Computed values

DD-RSH-CAM gives a Zn-on-Se antisite defect in ordered Mg0.5Zn0.5Se (Cm, No. 8) (position 2a, x/a = 0.93, y/b = 0, z/c = 0.32) (remark: further charges may be stable) a (2−/−) double acceptor level above the valence band of 3.73 eV and a (2−/−) double acceptor level below the conduction band of 0.05 eV. r2SCAN meta-GGA gives the HfIrSn(0001) surface (P-62m, No. 189) (Hf3Ir-terminated, with Ir2Sn3 beneath) an electron work function of 3.69 eV.